Q: What does GGA-PBE give for AuInO (space group P4/mmm) (remark: without LO-TO splitting)?
A: The highest phonon wavenumber at q = 0 (without LO–TO splitting) is 241 cm-1.